Computed values

BiCoSe2 (space group R-3m) by r2SCAN meta-GGA -> elastic constant C11 135 GPa, elastic constant C12 55.4 GPa, elastic constant C13 33.6 GPa, elastic constant C33 183 GPa, elastic constant C44 8.7 GPa, elastic constant C14 2.0 GPa